DFT results

Calculations on interstitial O near the interface of amorphous Al2O3 on bixbyite In2O3(001) (0.0 Å into the amorphous Al2O3 from interface 2, bonded to 2 Al + 1 O at charge +2, bonded to 4 In at charge -2) with TASK (remark: one site in one model; the defect moves or rebonds away from this site; the same calculation in HSE06 missed its lab check) yield an EV-referenced ε(0/-2) of bixbyite In2O3 of 1.73 eV.